Formula; Space group; System; Theory; Result
cubic Sc3SbTe3; Pm-3m; temperature: 300; Boltzmann equation in r2SCAN; "mean width of the phonons, as a share of their frequency, at 300 K by the Boltzmann equation in r2SCAN 1.36 %; share of the lattice thermal conductivity that is tunnelling between modes at 300 K by the Boltzmann equation in r2SCAN 2.74 %"
Pb2SeS; R-3m; -; Boltzmann equation in r2SCAN; mean width of the phonons, as a share of their frequency, at 300 K by the Boltzmann equation in r2SCAN 11.45 %
tetragonal Cs3MnBr5; I4/mcm; -; Boltzmann equation in r2SCAN; mean width of the phonons, as a share of their frequency, at 300 K by the Boltzmann equation in r2SCAN 14.62 %
InI2; Pnna; -; Boltzmann equation in r2SCAN+rVV10; mean width of the phonons, as a share of their frequency, at 300 K by the Boltzmann equation in r2SCAN 9.43 %
monoclinic Pt2Se3; C2/m; temperature: 300; Boltzmann equation in r2SCAN; "mean width of the phonons, as a share of their frequency, at 300 K by the Boltzmann equation in r2SCAN 4.63 %; share of the lattice thermal conductivity that is tunnelling between modes at 300 K by the Boltzmann equation in r2SCAN 14.33 %"
AgHg2InSe4; Cm; -; Boltzmann equation in r2SCAN+rVV10; mean width of the phonons, as a share of their frequency, at 300 K by the Boltzmann equation in r2SCAN 11.90 %
tetragonal Y5BiP4; I4/m; temperature: 300; Boltzmann equation in r2SCAN+rVV10; "mean width of the phonons, as a share of their frequency, at 300 K by the Boltzmann equation in r2SCAN 0.84 %; share of the lattice thermal conductivity that is tunnelling between modes at 300 K by the Boltzmann equation in r2SCAN 1.50 %"
Bi3AsS3; R3m; temperature: 300; Boltzmann equation in r2SCAN+rVV10; "mean width of the phonons, as a share of their frequency, at 300 K by the Boltzmann equation in r2SCAN 2.88 %; share of the lattice thermal conductivity that is tunnelling between modes at 300 K by the Boltzmann equation in r2SCAN 6.72 %"
Hg3BeSe4; I-42m; -; Boltzmann equation in r2SCAN; mean width of the phonons, as a share of their frequency, at 300 K by the Boltzmann equation in r2SCAN 8.46 %
tetragonal Ba3CoO5; P4/ncc; temperature: 300, grain: 50; Boltzmann equation in r2SCAN; "mean width of the phonons, as a share of their frequency, at 300 K by the Boltzmann equation in r2SCAN 5.59 %; share of the lattice thermal conductivity that is tunnelling between modes at 300 K by the Boltzmann equation in r2SCAN 37.55 %"
monoclinic SrLaZnRuO6; P21; temperature: 300; Boltzmann equation in r2SCAN; "mean width of the phonons, as a share of their frequency, at 300 K by the Boltzmann equation in r2SCAN 3.27 %; share of the lattice thermal conductivity that is tunnelling between modes at 300 K by the Boltzmann equation in r2SCAN 15.43 %"
MgHg4Se5; I-4; temperature: 300; Boltzmann equation in r2SCAN+rVV10; mean width of the phonons, as a share of their frequency, at 300 K by the Boltzmann equation in r2SCAN 14.26 %
tetragonal BaAgTeF; P4/nmm; -; Boltzmann equation in r2SCAN+rVV10; mean width of the phonons, as a share of their frequency, at 300 K by the Boltzmann equation in r2SCAN 14.92 %
tetragonal TlGaTe2; I4/mcm; -; Boltzmann equation in r2SCAN; mean width of the phonons, as a share of their frequency, at 300 K by the Boltzmann equation in r2SCAN 17.27 %
KBaPSe4; Pnma; -; Boltzmann equation in r2SCAN+rVV10; mean width of the phonons, as a share of their frequency, at 300 K by the Boltzmann equation in r2SCAN 15.16 %
β-Rb2C2O4; -; -; Boltzmann equation in r2SCAN; mean width of the phonons, as a share of their frequency, at 300 K by the Boltzmann equation in r2SCAN 19.51 %
tetragonal TbCuOSe; P4/nmm; -; Boltzmann equation in r2SCAN; mean width of the phonons, as a share of their frequency, at 300 K by the Boltzmann equation in r2SCAN 13.80 %
orthorhombic CaC2O4; Pmna; -; Boltzmann equation in r2SCAN; mean width of the phonons, as a share of their frequency, at 300 K by the Boltzmann equation in r2SCAN 9.20 %
rhombohedral Rb4CdBr6; R-3c; -; Boltzmann equation in r2SCAN; mean width of the phonons, as a share of their frequency, at 300 K by the Boltzmann equation in r2SCAN 7.41 %
Ba2ZrS4; P42/ncm; temperature: 300; Boltzmann equation in r2SCAN+rVV10; mean width of the phonons, as a share of their frequency, at 300 K by the Boltzmann equation in r2SCAN 8.51 %
monoclinic Na3ScBr6; P21/c; temperature: 300; Boltzmann equation in r2SCAN; mean width of the phonons, as a share of their frequency, at 300 K by the Boltzmann equation in r2SCAN 16.00 %
tetragonal ordered Mg0.875Hg0.0625Cd0.0625O; P4/mmm; -; Boltzmann equation in r2SCAN; "mean width of the phonons, as a share of their frequency, at 300 K by the Boltzmann equation in r2SCAN 1.94 %; mean lattice thermal conductivity at 300 K by the Boltzmann equation in r2SCAN 6.83 W/(m K); mean lattice thermal conductivity in r2SCAN at 300 K in grains of 20 nm 3.72 W/(m K)"
K3Se5; P1; -; Boltzmann equation in r2SCAN; mean width of the phonons, as a share of their frequency, at 300 K by the Boltzmann equation in r2SCAN 15.27 %
tetragonal PbLa2Te4; I-42d; -; Boltzmann equation in r2SCAN+rVV10; mean width of the phonons, as a share of their frequency, at 300 K by the Boltzmann equation in r2SCAN 11.33 %
tetragonal Sc2GeS; I41/amd; temperature: 300; Boltzmann equation in r2SCAN; "mean width of the phonons, as a share of their frequency, at 300 K by the Boltzmann equation in r2SCAN 0.52 %; share of the lattice thermal conductivity that is tunnelling between modes at 300 K by the Boltzmann equation in r2SCAN 2.22 %"
orthorhombic KCaF3; Pnma; -; Boltzmann equation in r2SCAN; mean width of the phonons, as a share of their frequency, at 300 K by the Boltzmann equation in r2SCAN 11.98 %
Tl2TiF6; P-3m1; -; Boltzmann equation in r2SCAN; mean width of the phonons, as a share of their frequency, at 300 K by the Boltzmann equation in r2SCAN 20.40 %
LaGaTe2; P21/m; -; Boltzmann equation in r2SCAN; mean width of the phonons, as a share of their frequency, at 300 K by the Boltzmann equation in r2SCAN 11.50 %
rhombohedral KBrO3; R3m; -; Boltzmann equation in r2SCAN; mean width of the phonons, as a share of their frequency, at 300 K by the Boltzmann equation in r2SCAN 25.90 %
cubic Sr2AuSb; Fm-3m; -; Boltzmann equation in r2SCAN+rVV10; mean width of the phonons, as a share of their frequency, at 300 K by the Boltzmann equation in r2SCAN 8.74 %
orthorhombic Ba3CrO6; Cmc21; -; Boltzmann equation in r2SCAN; mean width of the phonons, as a share of their frequency, at 300 K by the Boltzmann equation in r2SCAN 16.93 %
Gd3AlO; P4/mbm; temperature: 300; Boltzmann equation in r2SCAN; "mean width of the phonons, as a share of their frequency, at 300 K by the Boltzmann equation in r2SCAN 1.83 %; share of the lattice thermal conductivity that is tunnelling between modes at 300 K by the Boltzmann equation in r2SCAN 2.59 %"